Calculated properties

| Formula | Symmetry | Case | Method | Remark | Result |
|---|---|---|---|---|---|
| Ag2 Au7 | P-31m | - | PBEsol+D3(BJ) | doubtful: it includes the strain energy of another functional's geometry | E_form -0.01 eV per atom |
| mercury tetraborate (HgB4O7) | Cmcm | - | vdW-DF-C09 | - | calculated Eg^dir 3.614 eV |
| Cd1 O4 Sn1 Zn1 | Pmma | -1% uniaxial strain along [001] | HSE06@PBE | - | calculated Eg^dir 2.130 eV |
| C2 Hf3 Nb1 Si2 | P3m1 | +4.5% uniaxial strain along [1-100], other dimensions held | PBEsol | - | electronic DOS in a window of about ±0.2 eV centered on the Fermi energy 0.445 states/eV per atom; total energy per atom referenced to zero strain 22.28 meV/atom; uniaxial stress (+ tensile, − compressive) 10.99 GPa |